First-principles data

HSE06 predicts that cubic CePu2N4 [Fd-3m] has a calculated smallest valence-to-conduction band separation at the same k-point of 1.04 eV.
HSE06 predicts that Sc2GeBr2 [R-3m] has a calculated smallest valence-to-conduction band separation at the same k-point of 1.06 eV, a calculated electronic band gap Eg with SOC included of 0.25 eV and a calculated smallest direct gap including spin–orbit coupling (SOC) of 1.06 eV.
HSE06 predicts that Bi4O4Se3 [Amm2] has a calculated smallest valence-to-conduction band separation at the same k-point of 1.59 eV, a calculated electronic band gap Eg with SOC included of 0.69 eV and a calculated smallest direct gap including spin–orbit coupling (SOC) of 0.82 eV.
HSE06 predicts that orthorhombic Ba2PuN3 [Cmcm] has a calculated smallest valence-to-conduction band separation at the same k-point of 1.06 eV.
HSE06 gives tetragonal K3NiH5 [P4/mbm] a calculated smallest valence-to-conduction band separation at the same k-point of 4.00 eV and a calculated electronic band gap Eg with SOC included of 3.93 eV.
HSE06 predicts that trigonal Sn2Bi2Po5 [P-3m1] has a calculated smallest valence-to-conduction band separation at the same k-point of 0.08 eV and a calculated electronic band gap Eg with SOC included of 0.00 eV.
HSE06 gives monoclinic Ce2ICl5 [Pm] a calculated smallest valence-to-conduction band separation at the same k-point of 4.28 eV.
HSE06 predicts that Fr4I3Cl [Cmmm] has a calculated smallest valence-to-conduction band separation at the same k-point of 4.50 eV, a calculated electronic band gap Eg with SOC included of 4.19 eV and a calculated smallest direct gap including spin–orbit coupling (SOC) of 4.19 eV.
HSE06 gives monoclinic C16H12N2 [P2_1/c] a calculated smallest valence-to-conduction band separation at the same k-point of 4.53 eV and a calculated electronic band gap Eg with SOC included of 4.48 eV.
HSE06 gives C17H13NO4Ti [P21] a calculated smallest valence-to-conduction band separation at the same k-point of 3.61 eV and a calculated electronic band gap Eg with SOC included of 3.61 eV.
HSE06 gives orthorhombic Ta2NbO7F [Cmmm] a calculated smallest valence-to-conduction band separation at the same k-point of 3.86 eV, a calculated electronic band gap Eg with SOC included of 3.21 eV and a calculated smallest direct gap including spin–orbit coupling (SOC) of 3.85 eV.
HSE06 gives rhombohedral SrBiO3 [R3] a calculated smallest valence-to-conduction band separation at the same k-point of 2.97 eV, a calculated electronic band gap Eg with SOC included of 2.91 eV and a calculated smallest direct gap including spin–orbit coupling (SOC) of 2.96 eV.
HSE06 predicts that rhombohedral TlSeO4 [R32] has a calculated smallest valence-to-conduction band separation at the same k-point of 3.78 eV, a calculated electronic band gap Eg with SOC included of 2.94 eV and a calculated smallest direct gap including spin–orbit coupling (SOC) of 3.78 eV.
HSE06 predicts that orthorhombic RbPtO2 [Cmcm] has a calculated smallest valence-to-conduction band separation at the same k-point of 1.67 eV.
HSE06 predicts that SrAcNpN4 [I4mm] has a calculated smallest valence-to-conduction band separation at the same k-point of 1.59 eV, a calculated electronic band gap Eg with SOC included of 0.80 eV and a calculated smallest direct gap including spin–orbit coupling (SOC) of 1.09 eV.
HSE06 predicts that FrLaMnSe3 [Cmcm] has a calculated smallest valence-to-conduction band separation at the same k-point of 2.91 eV and a calculated electronic band gap Eg with SOC included of 2.88 eV.